Calculated properties

r2SCAN gives W5AuBi in R3m a formation energy per atom of 0.7 eV/atom.
r2SCAN+U gives GaFe3O6 in Cm a formation energy per atom of -1.8 eV/atom.
r2SCAN gives Ca8La12Fe8AgC12Sb7 in Fm-3m a formation energy per atom of -0.6 eV/atom.
r2SCAN+U predicts that MoFeO3 in R3c has a formation energy per atom of -1.8 eV/atom.
r2SCAN gives Ni24Fe3Ge5 in Pm-3m a formation energy per atom of -0.2 eV/atom.
PBEsol predicts that Sc16MgIrGa6Al8 in Fm-3m has a formation energy per atom of -0.5 eV/atom.
r2SCAN+rVV10 gives ZnAgBSe3 in Cc a formation energy per atom of -0.3 eV/atom.
r2SCAN gives InMnSi in P4/nmm a formation energy per atom of 0.0 eV/atom.
r2SCAN+U+rVV10 predicts that VSiF7 in Immm has a formation energy per atom of -3.1 eV/atom.
r2SCAN predicts that SnCo10B3 in Fm-3m has a formation energy per atom of 0.0 eV/atom.
r2SCAN+rVV10 gives Sn2GeO4 in P21 a formation energy per atom of -1.6 eV/atom.
r2SCAN+rVV10 predicts that Ta2SiO7 in C2 has a formation energy per atom of -3.1 eV/atom.
r2SCAN+rVV10 predicts that Ir2Au2Te5 in P21/m has a formation energy per atom of -0.2 eV/atom.
r2SCAN predicts that In2Mg2BaN4 in P42/n has a formation energy per atom of -0.6 eV/atom.
r2SCAN gives Nb2La3Ge2 in Pbcm a formation energy per atom of -0.3 eV/atom.
r2SCAN+rVV10 gives TaSc2S5 in C2/m a formation energy per atom of -1.8 eV/atom.
r2SCAN gives BeLi2Si3 in I-42d a formation energy per atom of 0.0 eV/atom.
r2SCAN gives In2Ge3N4 in C2/m a formation energy per atom of -0.1 eV/atom.
r2SCAN predicts that In3Sr2N2 in I4/mmm has a formation energy per atom of -0.5 eV/atom.
r2SCAN+rVV10 gives Y3S5 in P21/c a formation energy per atom of -2.2 eV/atom.
r2SCAN+U predicts that V2PdZnO6 in P1 has a formation energy per atom of -1.9 eV/atom.
r2SCAN gives MnAl2 in P4/mmm (no spin) a formation energy per atom of 0.0 eV/atom.
r2SCAN+rVV10 predicts that RhMnCuO4 in Imma has a formation energy per atom of -1.4 eV/atom.
r2SCAN+rVV10 gives SnMnBi2S6 in P21/c a formation energy per atom of -0.6 eV/atom.